Crystal; Space group; Theory; Result
BaLaS2F; P4/nmm; DFT-PBEsol; volume 25 A^3/atom
tetragonal Cs2N3Br; P4/mbm; DFT-PBEsol; calculated smallest direct gap 4.070 eV